Calculated properties

Task: estimate the r²SCAN result for Ag5Au3S4 in P1.
Answer: elastic tensor component C$_{45}$ -5.4 GPa, elastic tensor component C$_{46}$ -9.8 GPa and elastic tensor component C$_{56}$ 5.4 GPa

Q: What does r²SCAN+rVV10 give for MgAg$_2$P$_2$S$_6$ in No. 15?
A: The elastic tensor component C$_{11}$ is 114 GPa, the elastic tensor component C$_{12}$ is 49.2 GPa, the elastic tensor component C$_{13}$ is 13.7 GPa, the elastic tensor component C$_{22}$ is 118 GPa, the elastic tensor component C$_{23}$ is 13.5 GPa and the elastic tensor component C$_{33}$ is 43.3 GPa.